Q: What does r2SCAN give for a (331)-oriented surface of L21 InNi2Ti (spin-paired calculation)?
A: The surface energy is 1.84 J/m2.

Task: estimate the r2SCAN result for Cu2InSe3 (No. 9).
Answer: formation energy from the elements -0.45 eV per atom

Task: estimate the r²SCAN+rVV10 result for Cu2BeGeTe4 (I-4).
Answer: calculated electronic band gap 0.18 eV

Q: What does r²SCAN+U give for ilmenite-type MnO3Sn?
A: The thermal-conductivity-weighted median phonon mean free path Λ_50 at 300 K (Boltzmann transport, r2SCAN with Hubbard U) is 59.2 nm and the relative weight of four-phonon processes in the scattering of heat-conducting phonons at 300 K (r2SCAN+U Boltzmann transport) is 7.0 %.

Task: estimate the HSE06 result for CuInSTe (No. 24).
Answer: lattice thermal conductivity κ_a at 300 K (Boltzmann transport, HSE06 hybrid functional) 4.92 W m⁻¹ K⁻¹, b-axis lattice thermal conductivity at 300 K (HSE06, phonon BTE) 4.55 W m⁻¹ K⁻¹, lattice thermal conductivity along the c axis at 300 K (BTE, HSE06) 4.22 W m⁻¹ K⁻¹, thermal-conductivity-weighted median phonon mean free path at 300 K from HSE06 BTE calculations 91.4 nm, average lattice thermal conductivity without isotope scattering at 300 K from the Boltzmann transport equation using HSE06 4.60 W m⁻¹ K⁻¹ and 4-phonon to total scattering rate ratio τ_4ph⁻¹/τ_tot⁻¹ for heat-carrying modes at 300 K (HSE06) 16.7 %

Task: estimate the r2SCAN result for the (211) surface of Mo3Zn2N (P4132).
Answer: work function φ 4.08 eV

Task: estimate the r²SCAN, from the optical spectrum result for SSc3Se3 (No. 214).
Answer: intraband plasma energy ħω_p 2.74 eV

In experiments on CSi (R3m), the band gap is 2.73 eV (24R, indirect, exciton energy gap (exciton binding energy not added), low temperature, optical absorption and luminescence).
Task: estimate the HSE06 result for 24R-CSi.
Answer: calculated electronic band gap 2.60 eV

Q: What does r²SCAN with independent particles and HSE06's gap, where absorption reaches 1 per μm give for Ba2Lu2O5 (No. 46) (remark: 0.76 eV above the gap)?
A: The optical absorption edge taken at α = 1 μm⁻¹ is 4.56 eV.

Task: estimate the TASK result for GeS4Zn2 (No. 121).
Answer: calculated electronic band gap 3.47 eV

Q: What does r2SCAN give for cristobalite O2Si (No. 92)?
A: The highest principal lattice thermal conductivity (LTC) at 300 K from an r2SCAN phonon BTE calculation is 4.72 W m⁻¹ K⁻¹.

Q: What does HSE06 give for TmN (Fm-3m)?
A: The ω_max(Γ) in HSE06 without LO-TO splitting is 202 1/cm, the IR intensity of the strongest mode (HSE06) is 3875 km/mol per formula unit, the total IR intensity per unit volume (HSE06) is 141.77 km/mol per Å³, the relative contribution of the most intense peak to the total infrared intensity at the HSE06 level is 100 % and the HSE06 frequency of the most intense IR mode is 202 1/cm.

Q: What does Boltzmann equation in the hybrid HSE06 give for La4Sn3 (I-43d) (remark: without scattering by electrons; metallic, and in good metals electrons carry most of the heat; the lattice part leaves out scattering by electrons, so may be too high)?
A: The anisotropy factor κ_lat(max)/κ_lat(min) at T = 300 K from the BTE with the HSE06 hybrid functional is 1.00, the lattice thermal conductivity along the least conductive direction at 300 K (BTE, HSE06) is 2.06 W m⁻¹ K⁻¹ and the mean phonon thermal conductivity at 300 K from Boltzmann transport with the HSE06 hybrid functional is 2.06 W m⁻¹ K⁻¹.

Q: What does r²SCAN+rVV10 give for a (0001)-oriented surface of InS2Ta (No. 187)?
A: The work function φ is 3.69 eV.

Task: estimate the r²SCAN, with a whole hole result for HoKO2 (No. 166) (element: O, hole: whole).
Answer: O K-edge energy at the first inflection point (full core hole) 532.2 eV, full-core-hole first-peak position in O 1s XAS 533.0 eV, X-ray absorption cross section at the first maximum of the oxygen K edge in the full-core-hole approximation 1.195 Mb and O K-edge XAS energy at maximum intensity, E_max (FCH) 533.0 eV

Q: What does r2SCAN give for olivine-type Ca2S4Sn?
A: The highest principal lattice thermal conductivity (LTC) at 300 K from an r2SCAN phonon BTE calculation is 4.18 W m⁻¹ K⁻¹.